* rhombohedral CaZn3SeTe3 (space group R3m, #160), (0001) biaxial strain, ε = -0.8%: r2SCAN E_strain 1.026 meV per atom, average in-plane normal stress (+ tensile, − compressive) -0.690 GPa